r²SCAN+SOC run on ordered Hg₀.₅Zn₀.₅S [Pmn2₁, No. 31] (remark: The undoped crystal's own electrons and holes change the coefficient by 10 μV/K or more up to 10¹⁸ per cm³ at 900 K, and the second set's often at heavier doping and lower temperature too. Those values hang on the gap, and on giving electrons and holes the same relaxation time. r2SCAN usually makes a gap too narrow. HSE06 gives these bands a gap of 1.48 eV) finished: intrinsic carrier concentration at 600 K = 5.2e+15 cm^-3, intrinsic carrier concentration at 900 K = 1.6e+17 cm^-3
r²SCAN+SOC run on Y₂Se₂S [Cmcm, No. 63] (remark: The undoped crystal's own electrons and holes change the coefficient by 10 μV/K or more up to 10¹⁸ per cm³ at 900 K, and the second set's often at heavier doping and lower temperature too. Those values hang on the gap, and on giving electrons and holes the same relaxation time. r2SCAN usually makes a gap too narrow. HSE06 gives these bands a gap of 1.27 eV) finished: intrinsic carrier concentration at 600 K = 7.1e+15 cm^-3, intrinsic carrier concentration at 900 K = 2.4e+17 cm^-3
r²SCAN+SOC run on CaMgGe [Pnma] (remark: The undoped crystal's own electrons and holes change the coefficient by 10 μV/K or more up to 10¹⁸ per cm³ at 300 K, up to 10¹⁹ at 600 K and up to 10²⁰ at 900 K, and the second set's often at heavier doping and lower temperature too. Those values, of which some even have their sign reversed, hang on the gap, and on giving electrons and holes the same relaxation time. r2SCAN usually makes a gap too narrow. HSE06 gives these bands a gap of 0.27 eV) finished: intrinsic carrier concentration at room temperature = 4.8e+17 cm^-3, intrinsic carrier concentration at 600 K = 8.5e+18 cm^-3, intrinsic carrier concentration at 900 K = 3.3e+19 cm^-3
r²SCAN+SOC run on MgCd₂O₃ [Cmc2₁, No. 36] (remark: The undoped crystal's own electrons and holes change the coefficient by 10 μV/K or more up to 10¹⁸ per cm³ at 900 K, and the second set's often at heavier doping and lower temperature too. Those values hang on the gap, and on giving electrons and holes the same relaxation time. r2SCAN usually makes a gap too narrow. HSE06 gives these bands a gap of 2.27 eV) finished: intrinsic carrier concentration at 900 K = 4.2e+16 cm^-3
r²SCAN+SOC run on zincite (ZnO) (remark: The undoped crystal's own electrons and holes change the coefficient by 10 μV/K or more up to 10¹⁸ per cm³ at 900 K, and the second set's often at heavier doping and lower temperature too. Those values hang on the gap, and on giving electrons and holes the same relaxation time. r2SCAN usually makes a gap too narrow. HSE06 gives these bands a gap of 2.52 eV) finished: intrinsic carrier concentration at 900 K = 3.5e+16 cm^-3
r²SCAN+SOC run on Cu2GaAlSe2S2 [C2] finished: intrinsic carrier concentration at 900 K = 1.4e+16 cm^-3
HSE06+SOC run on stannite-type Cu₂ZnSiTe₄ finished: intrinsic carrier concentration at 600 K = 6.6e+15 cm^-3, intrinsic carrier concentration at 900 K = 2.1e+17 cm^-3
r²SCAN+SOC run on Nb₂FePtSn₂ [I4̄2d, No. 122] (remark: The undoped crystal's own electrons and holes change the coefficient by 10 μV/K or more up to 10¹⁸ per cm³ at 600 K and up to 10¹⁹ at 900 K, and the second set's often at heavier doping and lower temperature too. Those values, of which some even have their sign reversed, hang on the gap, and on giving electrons and holes the same relaxation time. HSE06 gives these bands a gap of 1.08 eV) finished: intrinsic carrier concentration at 600 K = 2.3e+17 cm^-3, intrinsic carrier concentration at 900 K = 4.4e+18 cm^-3
r²SCAN+SOC run on Ag₆GeO₄(SO₄) [I4₁/amd, No. 141] (remark: The undoped crystal's own electrons and holes change the coefficient by 10 μV/K or more up to 10²⁰ per cm³ at 300 K, up to 10²⁰ at 600 K and up to 10²¹ at 900 K, and the second set's often at heavier doping and lower temperature too. Those values, of which some even have their sign reversed, hang on the gap, and on giving electrons and holes the same relaxation time. r2SCAN usually makes a gap too narrow. HSE06 gives these bands a gap of 0.78 eV) finished: intrinsic carrier concentration at room temperature = 2e+19 cm^-3, intrinsic carrier concentration at 600 K = 5.7e+19 cm^-3, intrinsic carrier concentration at 900 K = 1.1e+20 cm^-3
HSE06+SOC run on Ca2ZnSb2 [Cmc21] finished: intrinsic carrier concentration at room temperature = 4.4e+14 cm^-3, intrinsic carrier concentration at 600 K = 1.5e+17 cm^-3, intrinsic carrier concentration at 900 K = 1.5e+18 cm^-3
r²SCAN+SOC run on ScIrSi [Pnma] (remark: The undoped crystal's own electrons and holes change the coefficient by 10 μV/K or more up to 10²¹ per cm³ at 300 K, up to 10²¹ at 600 K and up to 10²¹ at 900 K, and the second set's often at heavier doping and lower temperature too. Those values, of which some even have their sign reversed, hang on the overlap, and on giving electrons and holes the same relaxation time. HSE06 gives these bands no gap) finished: intrinsic carrier concentration at room temperature = 1e+21 cm^-3, intrinsic carrier concentration at 600 K = 1.1e+21 cm^-3, intrinsic carrier concentration at 900 K = 1.3e+21 cm^-3
HSE06+SOC run on ReP₃ [Pnma, No. 62] finished: intrinsic carrier concentration at room temperature = 4.8e+15 cm^-3, intrinsic carrier concentration at 600 K = 9.1e+17 cm^-3, intrinsic carrier concentration at 900 K = 8.8e+18 cm^-3
r²SCAN+SOC run on PdGeS3 [C2/m] (remark: The undoped crystal's own electrons and holes change the coefficient by 10 μV/K or more up to 10¹⁸ per cm³ at 900 K, and the second set's often at heavier doping and lower temperature too. Those values hang on the gap, and on giving electrons and holes the same relaxation time. r2SCAN usually makes a gap too narrow. HSE06 gives these bands a gap of 2.22 eV) finished: intrinsic carrier concentration at 900 K = 6.1e+16 cm^-3
r²SCAN+SOC run on SC16 CuCl (remark: The undoped crystal's own electrons and holes change the coefficient by 10 μV/K or more up to 10¹⁸ per cm³ at 600 K and up to 10¹⁹ at 900 K, and the second set's often at heavier doping and lower temperature too. Those values, of which some even have their sign reversed, hang on the gap, and on giving electrons and holes the same relaxation time. r2SCAN usually makes a gap too narrow. HSE06 gives these bands a gap of 2.13 eV) finished: intrinsic carrier concentration at 600 K = 4.1e+16 cm^-3, intrinsic carrier concentration at 900 K = 1.1e+18 cm^-3
r²SCAN+U+SOC run on MgNiO₃ [R3̄, No. 148] finished: intrinsic carrier concentration at 900 K = 3.7e+16 cm^-3
HSE06+SOC run on ordered Mg₀.₁₂₅Cd₀.₈₇₅Te [F4̄3m, No. 216] finished: intrinsic carrier concentration at 900 K = 1.9e+15 cm^-3
r²SCAN+SOC run on BaMg₂P₂ [P3̄m1, No. 164] finished: intrinsic carrier concentration at 900 K = 2.1e+16 cm^-3
r²SCAN+SOC run on Cu2MgSnTe4 [I-42m] (remark: The undoped crystal's own electrons and holes change the coefficient by 10 μV/K or more up to 10¹⁹ per cm³ at 600 K and up to 10²⁰ at 900 K, and the second set's often at heavier doping and lower temperature too. Those values, of which some even have their sign reversed, hang on the gap, and on giving electrons and holes the same relaxation time. r2SCAN usually makes a gap too narrow. HSE06 gives these bands a gap of 0.75 eV) finished: intrinsic carrier concentration at room temperature = 5.9e+16 cm^-3, intrinsic carrier concentration at 600 K = 2.7e+18 cm^-3, intrinsic carrier concentration at 900 K = 1.4e+19 cm^-3
HSE06+SOC run on ZnIn₂TeSe₃ [P1, No. 1] finished: intrinsic carrier concentration at 900 K = 1.3e+15 cm^-3
HSE06+SOC run on InSb2S4F [C2/m] finished: intrinsic carrier concentration at 900 K = 1.3e+15 cm^-3
HSE06 run on TbCuPb [P6₃mc, No. 186] finished: intrinsic carrier concentration at room temperature = 4.3e+20 cm^-3, intrinsic carrier concentration at 600 K = 4.5e+20 cm^-3, intrinsic carrier concentration at 900 K = 4.8e+20 cm^-3
r²SCAN+SOC run on C₇H₉N₂NaO₆ [P1̄, No. 2] (remark: The undoped crystal's own electrons and holes change the coefficient by 10 μV/K or more up to 10¹⁸ per cm³ at 900 K, and the second set's often at heavier doping and lower temperature too. Those values hang on the gap, and on giving electrons and holes the same relaxation time. r2SCAN usually makes a gap too narrow. HSE06 gives these bands a gap of 2.17 eV; The holes are so heavy that they may hop rather than move in bands, which the calculation assumes) finished: intrinsic carrier concentration at 900 K = 2.6e+17 cm^-3
HSE06+SOC run on Zr₃AlC₂ MAX phase finished: intrinsic carrier concentration at room temperature = 6.5e+21 cm^-3, intrinsic carrier concentration at 600 K = 6.5e+21 cm^-3, intrinsic carrier concentration at 900 K = 6.6e+21 cm^-3
HSE06+SOC run on La₂Ru₃Ge₅ [Ibam, No. 72] finished: intrinsic carrier concentration at room temperature = 1.6e+20 cm^-3, intrinsic carrier concentration at 600 K = 2.7e+20 cm^-3, intrinsic carrier concentration at 900 K = 4.5e+20 cm^-3